First-principles data

AlIn₃Sb₄ (I4̄2m) | r2SCAN | Fröhlich α for holes: 0.12 | Frohlich parameter (electron): 0.045